Task: estimate the LDA on r²SCAN+rVV10 geometries result for a freestanding anatase (I41/amd) TiO2 (001) slab with 3 cation layers (bare) (remark: not checked against measurements; these methods wrongly put other TiO2 phases below rutile).
Answer: energy relative to the bulk rutile (P42/mnm) phase 752.3 meV per cation and energy of the crystal that it was cut from relative to the bulk rutile (P42/mnm) phase -35.8 meV per cation